| Crystal | Case | Functional | Remark | Binding energy Eb of the oxygen 1s level with respect to the vacuum level of the surface without adsorbates (calibrated to one measured line) [eV] | O 1s BE shift from the substrate signal [eV] | Initial-state O 1s chemical shift referenced to the substrate signal [eV] | Screening component of the substrate-referenced oxygen 1s binding-energy shift [eV] |
|---|---|---|---|---|---|---|---|
| α-cristobalite SiO₂(101) surface with 4.9 single silanol groups per nm² | surface O atom (bonded to 2 Si, and to Y of the adsorbate; 1.7 Å below the adsorbate-free surface's top heavy atom) beside the adsorbed product of the step Y-O-H* + HfCl4 → Y-O-HfCl3* + HCl (earlier: YCp3 binds at O-H and loses Cp as CpH, then H2O replaces the grafted group's Cp with OH, releasing CpH (twice)), θ = 0.61 nm⁻² | r²SCAN ΔSCF on r²SCAN+rVV10 geometries | its lab check passed, but had no case like this; one OH had gained or lost an atom beforehand, which the equation doesn't show; the product may have lower forms | 538.55 | 0.58 | 0.76 | -0.18 |